Computed values

At the ωB97M-V/SMD//B3LYP-D4 level, the aqueous Ti–O cleavage intermediate of Ti(OH)$_3$-OTi(OH)$_3$ (cluster model for TiO$_2$) with H$_3$PO$_4$ as the attacking reagent (4 further explicit waters, etchant at 1 mol/L, a path on which the metal first binds the new group; at this point: with the bond whole and a new group other than water on the metal) shows a Ti-O Wiberg bond order (bond to the leaving group) of 0.85, an intrinsic atomic orbital charge on the central Ti of 1.47 e and an intrinsic atomic orbital charge on the leaving O of -0.70 e.
At the ωB97M-V/SMD//B3LYP-D4 level, the 1st intermediate of aq. Ti-O cleavage by H$_3$PO$_4$ (Ti(OH)$_3$-OTi(OH)$_3$, cluster model for TiO$_2$) (no further explicit waters, etchant at 1 mol/L, a path on which the metal first binds the new group; at this point: with the bond whole and a new group other than water on the metal) shows a Ti-O Wiberg bond order (bond to the leaving group) of 1.07, an intrinsic atomic orbital charge on the central Ti of 1.54 e and an intrinsic atomic orbital charge on the leaving O of -0.72 e.
At the ωB97M-V/SMD//B3LYP-D4 level, the fourth transition state in the aqueous cleavage of the Ti-O bond of Ti(OH)3-OTi(OH)3 (a cluster model of TiO2) by HO2⁻ (keeping its O-O bond) (3 further explicit waters, etchant at 1 mol/L, a path on which the metal first binds the new group; at this point: Ti-O breaks) shows a Ti-O Wiberg bond order (bond to the leaving group) of 0.10, an intrinsic atomic orbital charge on the central Ti of 1.47 e and an intrinsic atomic orbital charge on the leaving O of -0.71 e.
At the ωB97M-V/SMD//B3LYP-D4 level, TS2 for cleavage of the Ti–O bond of the TiO$_2$ model cluster Ti(OH)$_3$-OTi(OH)$_3$ by HF in water (3 further explicit waters, etchant at 1 mol/L, a path on which the metal first binds the new group; at this point: Ti-O breaks) shows a Ti-O Wiberg bond order (bond to the leaving group) of 0.07, an intrinsic atomic orbital charge on the central Ti of 1.42 e and an intrinsic atomic orbital charge on the leaving O of -0.70 e.
According to ωB97M-V/SMD//B3LYP-D4, the first TS on the Ti–O cleavage pathway for Cl⁻ attack on the TiO$_2$ model cluster Ti(OH)$_3$-OTi(OH)$_3$ in aqueous solution (3 further explicit waters, etchant at 1 mol/L, a path on which the metal first binds the new group; at this point: Ti-Cl forms) has a Ti-O Wiberg bond order (bond to the leaving group) of 0.54 and a Ti-Cl Wiberg bond order (forming bond) of 0.17.